HSE06 with spin–orbit coupling run on SrGaAs [Pnma], holes finished: (PF/τ)_max (300 K) = 6.8 ×10¹⁰ W/(m K² s), (PF/τ)_max (600 K) = 19 ×10¹⁰ W/(m K² s), (PF/τ)_max (900 K) = 25 ×10¹⁰ W/(m K² s)
HSE06 with spin–orbit coupling run on Mg₂CaF₆ [C2/m], n-type carriers finished: (PF/τ)_max (300 K) = 3.2 ×10¹⁰ W/(m K² s), (PF/τ)_max (600 K) = 8.9 ×10¹⁰ W/(m K² s), (PF/τ)_max (900 K) = 16 ×10¹⁰ W/(m K² s)
r2SCAN with spin–orbit coupling run on TiIn₃Y₃S₈ [R3̄m], n-type carriers (remark: The undoped crystal's own electrons and holes change the coefficient by 10 μV/K or more up to 10²⁰ per cm³ at 300 K, up to 10²⁰ at 600 K and up to 10²¹ at 900 K, and the second set's often at heavier doping and lower temperature too. Those values, of which some even have their sign reversed, hang on the gap, and on giving electrons and holes the same relaxation time. r2SCAN usually makes a gap too narrow. HSE06 gives these bands a gap of 0.30 eV) finished: (PF/τ)_max (300 K) = 7.7 ×10¹⁰ W/(m K² s), (PF/τ)_max (600 K) = 18 ×10¹⁰ W/(m K² s), (PF/τ)_max (900 K) = 21 ×10¹⁰ W/(m K² s)
r2SCAN with spin–orbit coupling run on CdAg₂SiS₄ [Pmn2₁], n-type carriers finished: (PF/τ)_max (300 K) = 1.9 ×10¹⁰ W/(m K² s), (PF/τ)_max (600 K) = 5.2 ×10¹⁰ W/(m K² s), (PF/τ)_max (900 K) = 9.2 ×10¹⁰ W/(m K² s)
HSE06 with spin–orbit coupling run on Zn₂Si₂SbAs₃ [C2], mobile holes (h⁺) finished: maximum power factor divided by relaxation time at 300 K with a Seebeck coefficient magnitude of at least 100 μV/K = 6.1 ×10¹⁰ W/(m K² s), maximum power factor divided by relaxation time at 600 K with a Seebeck coefficient magnitude of at least 100 μV/K = 25 ×10¹⁰ W/(m K² s)
r2SCAN with spin–orbit coupling run on L12 Al₃Lu, n-type carriers (remark: The undoped crystal's own electrons and holes change the coefficient by 10 μV/K or more up to 10²¹ per cm³ at 300 K, up to 10²¹ at 600 K and up to 10²¹ at 900 K, and the second set's often at heavier doping and lower temperature too. Those values, of which some even have their sign reversed, hang on the overlap, and on giving electrons and holes the same relaxation time. r2SCAN can close a real gap. HSE06 gives these bands no gap) finished: (PF/τ)_max (900 K) = 0.00061 ×10¹⁰ W/(m K² s)
HSE06 with spin–orbit coupling run on monoclinic Ag₂CO₃, mobile holes (h⁺) finished: (PF/τ)_max (300 K) = 18 ×10¹⁰ W/(m K² s), (PF/τ)_max (600 K) = 40 ×10¹⁰ W/(m K² s), (PF/τ)_max (900 K) = 58 ×10¹⁰ W/(m K² s)
HSE06 with spin–orbit coupling run on Bi₂Sr₄O [I4/mmm], mobile holes (h⁺) finished: maximum power factor divided by relaxation time at 300 K with a Seebeck coefficient magnitude of at least 100 μV/K = 4.7 ×10¹⁰ W/(m K² s)
r2SCAN with spin–orbit coupling run on La₄K₅Si₄O₁₆F [I4̄], n-type carriers (remark: The electrons are so heavy that they may hop rather than move in bands, which the calculation assumes) finished: (PF/τ)_max (300 K) = 1.1 ×10¹⁰ W/(m K² s), (PF/τ)_max (600 K) = 0.74 ×10¹⁰ W/(m K² s), (PF/τ)_max (900 K) = 0.57 ×10¹⁰ W/(m K² s)
HSE06 with spin–orbit coupling run on rhombohedral AgBiSe2 [R-3m], electrons finished: (PF/τ)_max (300 K) = 4.9 ×10¹⁰ W/(m K² s), (PF/τ)_max (600 K) = 17 ×10¹⁰ W/(m K² s), (PF/τ)_max (900 K) = 41 ×10¹⁰ W/(m K² s)
r2SCAN with spin–orbit coupling run on Li₆TeO₆ [R3̄], n-type carriers finished: (PF/τ)_max (300 K) = 3.2 ×10¹⁰ W/(m K² s), (PF/τ)_max (600 K) = 8.7 ×10¹⁰ W/(m K² s), (PF/τ)_max (900 K) = 16 ×10¹⁰ W/(m K² s)
HSE06 with spin–orbit coupling run on langasite-type TaGa₃Ca₃Si₂O₁₄, mobile holes (h⁺) (remark: The holes are so heavy that they may hop rather than move in bands, which the calculation assumes) finished: (PF/τ)_max (300 K) = 16 ×10¹⁰ W/(m K² s), (PF/τ)_max (600 K) = 16 ×10¹⁰ W/(m K² s), (PF/τ)_max (900 K) = 15 ×10¹⁰ W/(m K² s)